Calculated properties

Q: What does r²SCAN+rVV10 give for La4PtCu2Pd in Pmm2?
A: The electronic DOS in a window of about ±0.2 eV centered on the Fermi energy is 0.900 states/eV per atom.

Q: What does HSE06 give for Rb2InGaAs2O in Cm (at 2 GPa)?
A: The V/N is 24.9 Å³/atom.

Task: estimate the r²SCAN+rVV10 result for Nb$_{3}$MoSe$_{2}$Te$_{6}$ in No. 156 ([1$\bar{1}$00] axis strained uniaxially by -0.5%).
Answer: calculated energy band gap 0.00 eV

Task: estimate the PBEsol result for Ta$_{3}$V$_{3}$N$_{10}$ in No. 38 (-0.5% biaxial strain parallel to (001)).
Answer: m$_{h}$* (harmonic average over directions) 0.347 m₀, elastic strain energy 0.696 meV atom⁻¹ and average in-plane stress (tensile positive) -1.741 GPa